Task: estimate the r²SCAN result for the bcc Mo(110) / Ca-terminated CrB-type CaSi(010) junction (from bottom to top, interface supercell of 15:6 surface cells, strain no more than 0.5%, close-packed rows 19° off those of the crystal before) (remark: an idealized interface; a layer is distorted or partly rebuilt; a lower structure may exist).
Answer: interlayer distance, lower Mo to upper CaSi 2.44 angstrom